Simulation summary

- MgSc₂SnO₆ [P3̄m1], (101̄0) slab, t_film = 5.8 Å: HSE average distance from each atom to its closest neighbor 2.014 Å, separation of the film's two opposite outermost atomic planes 4.661 Å, minimum nearest-neighbour distance 1.861 Å
- Ir2Sn3 [C2/c], (010) surface, 6.0 Å film: r²SCAN average distance from each atom to its closest neighbor 2.553 Å, separation of the film's two opposite outermost atomic planes 4.609 Å, minimum nearest-neighbour distance 2.543 Å